Calculated properties

Cs2AlF5 (cesium pentafluoroaluminate) (space group P4/mmm) by hybrid DFT (HSE06) -> formation energy from the elements -3.37 eV atom⁻¹
AgSbSeS2 (space group Cm) by PET-OMat-S (machine-learned potential) -> formation energy from the elements -0.11 eV atom⁻¹
β-TaNO by DFT (PBEsol) -> formation energy from the elements -2.07 eV atom⁻¹
HfZr3NbN5 (space group I4mm) by DFT (r2SCAN) -> formation energy from the elements -1.77 eV atom⁻¹
Ag2HgSiS3Te (space group Cm) by DFT (PBEsol) -> formation energy from the elements -0.26 eV atom⁻¹
Ni2Cu3Al5 (space group Cm) by mBEEF (remark: doubtful: it includes the strain energy of another functional's geometry) -> formation energy from the elements -0.46 eV atom⁻¹
W2Si (space group P-31m) by AM05 -> formation energy from the elements 0.57 eV atom⁻¹
WMo2NbC4 (space group Imm2) by OFR2 (remark: doubtful: it includes the strain energy of another functional's geometry) -> formation energy from the elements -0.26 eV atom⁻¹
Mg2Sc2Pt3 (space group R-3m) by SevenNet-0 (machine-learned potential) -> formation energy from the elements -1.04 eV atom⁻¹
BiSbGe2O7 (space group C2) by DFT (PBEsol) -> formation energy from the elements -1.54 eV atom⁻¹
NiZrP2 (space group P4/nmm) by DFT (PBEsol) -> formation energy from the elements -1.07 eV atom⁻¹
Ti3Te2 (space group I4/mmm) by PET-MAD-S 1.6 (machine-learned potential) (remark: doubtful: it includes the strain energy of another functional's geometry) -> formation energy from the elements -0.64 eV atom⁻¹
La2Pd2ZnSn (space group Pmc2_1) by PET-MAD-S 1.6 (machine-learned potential) -> formation energy from the elements -0.84 eV atom⁻¹
Ir2Co2PbGeO12 (space group P31m) by DFT-LDA (remark: doubtful: it includes the strain energy of another functional's geometry) -> formation energy from the elements -1.29 eV atom⁻¹
Ta2V2C3 (space group C2/m) by DFT (PBEsol) -> formation energy from the elements -0.68 eV atom⁻¹
ordered GaSe0.75S0.25 (space group Pmc2_1), ultrathin sheet, thickness 1 layer by r2SCAN+D4 -> formation energy from the elements -0.67 eV atom⁻¹